First-principles data

orthorhombic SrRhIn2Al2 in Pmma, orthorhombic; r2SCAN; avg. Bader vol. (Sr): 19.5 Å3; avg. Bader vol. (Rh): 30.5 Å3; avg. Bader vol. (In): 27.5 Å3; avg. Bader vol. (Al): 12.2 Å3
Mg5Sn6 in C2/m; r2SCAN; avg. Bader vol. (Mg): 7.7 Å3; avg. Bader vol. (Sn): 39.5 Å3
PbGe2O6 in P-31m; r2SCAN; avg. Bader vol. (Pb): 13.8 Å3; avg. Bader vol. (Ge): 5.9 Å3; avg. Bader vol. (O): 11.9 Å3
orthorhombic MgNi2P in Cmcm, orthorhombic; r2SCAN; avg. Bader vol. (Mg): 5.6 Å3; avg. Bader vol. (Ni): 14.7 Å3; avg. Bader vol. (P): 16.2 Å3
orthorhombic NaCdAsO4 in Pnma, orthorhombic; r2SCAN; avg. Bader vol. (Na): 8.4 Å3; avg. Bader vol. (Cd): 15.3 Å3; avg. Bader vol. (As): 7.9 Å3; avg. Bader vol. (O): 16.0 Å3
orthorhombic TiPd5Au6 in Cmmm, orthorhombic; r2SCAN; avg. Bader vol. (Ti): 9.6 Å3; avg. Bader vol. (Pd): 15.5 Å3; avg. Bader vol. (Au): 17.7 Å3
potarite (PdHg); r2SCAN; avg. Bader vol. (Pd): 16.6 Å3; avg. Bader vol. (Hg): 18.4 Å3
orthorhombic Sr2Cu5Zn5 in Pmmm, orthorhombic; r2SCAN; avg. Bader vol. (Sr): 18.2 Å3; avg. Bader vol. (Cu): 17.1 Å3; avg. Bader vol. (Zn): 16.3 Å3